Simulation summary

Ba0.5Ca0.5TiO3/La0.5Y0.5Al0.25Sc0.75O3 on SrTiO3(001)
functional: a dielectric-dependent hybrid+SOC
remark: this method failed a lab check: barrier for electrons
CBM of the second layer relative to the first layer: 2.874 eV

In<sub>0.125</sub>Al<sub>0.5</sub>Ga<sub>0.375</sub>As–AlAs heterointerface (substrate: In<sub>0.3125</sub>Al<sub>0.6875</sub>As(001))
functional: HSE06+SOC
CBM of the second layer relative to the first layer: -0.089 eV
VBM of the first layer relative to the second layer: 0.251 eV
calculated band gap of the first layer: 1.619 eV
calculated band gap of the second layer: 1.781 eV